Computed values

Bi2LaO4I [P4/mmm], gap: HSE06, wavelength: 589, thickness: 500 by r2SCAN+D4 with independent particles and HSE06's gap, where absorption reaches 1 per μm (remark: by direct transitions alone, 0.47 eV above the indirect gap) => photon energy at α = 1 × 10⁴ cm⁻¹ 2.53 eV
Y2SrO4 [Fd-3m], gap: G0W0, wavelength: 589, thickness: 500 by r2SCAN with independent particles and G0W0's gap, where absorption reaches 1 per μm (remark: by direct transitions alone, 0.28 eV above the indirect gap) => photon energy at α = 1 × 10⁴ cm⁻¹ 6.18 eV
rhombohedral perovskite CsGeCl3, gap: HSE06, wavelength: 589, thickness: 500 by r2SCAN+rVV10 with independent particles and HSE06's gap, where absorption reaches 1 per μm => photon energy at α = 1 × 10⁴ cm⁻¹ 2.45 eV
Mg2KCsF6 [Fm-3m], gap: HSE06, wavelength: 589, thickness: 500 by r2SCAN with independent particles and HSE06's gap, where absorption reaches 1 per μm => photon energy at α = 1 × 10⁴ cm⁻¹ 8.93 eV
CdSO4 [Cmcm], gap: HSE06, wavelength: 589, thickness: 500 by r2SCAN with independent particles and HSE06's gap, where absorption reaches 1 per μm (remark: by direct transitions alone, 1.32 eV above the indirect gap) => photon energy at α = 1 × 10⁴ cm⁻¹ 6.59 eV
VZnLiO4 [R3], gap: HSE06, wavelength: 589, thickness: 500 by r2SCAN with independent particles and HSE06's gap, where absorption reaches 1 per μm (remark: by direct transitions alone, 0.06 eV above the indirect gap) => photon energy at α = 1 × 10⁴ cm⁻¹ 5.09 eV
calcite-type AlBO3, gap: HSE06, wavelength: 193, thickness: 500 by r2SCAN with independent particles and HSE06's gap, where absorption reaches 1 per μm (remark: by direct transitions alone, 0.59 eV above the indirect gap) => photon energy at α = 1 × 10⁴ cm⁻¹ 8.54 eV
ZnLi2SiO4 [Pc], gap: G0W0, wavelength: 589, thickness: 500 by r2SCAN with independent particles and G0W0's gap, where absorption reaches 1 per μm (remark: by direct transitions alone, 0.40 eV above the indirect gap) => photon energy at α = 1 × 10⁴ cm⁻¹ 7.68 eV
Li2O [Fm-3m], gap: G0W0, wavelength: 589, thickness: 500 by r2SCAN with independent particles and G0W0's gap, where absorption reaches 1 per μm (remark: by direct transitions alone, 0.52 eV above the indirect gap) => photon energy at α = 1 × 10⁴ cm⁻¹ 8.72 eV
AlYO3 [R-3c], gap: HSE06, wavelength: 589, thickness: 500 by r2SCAN with independent particles and HSE06's gap, where absorption reaches 1 per μm (remark: 0.45 eV above the gap) => photon energy at α = 1 × 10⁴ cm⁻¹ 7.19 eV
FeMnBa2O6 [Amm2], gap: HSE06, wavelength: 589, thickness: 500 by r2SCAN+U with independent particles and HSE06's gap, where absorption reaches 1 per μm => photon energy at α = 1 × 10⁴ cm⁻¹ 1.68 eV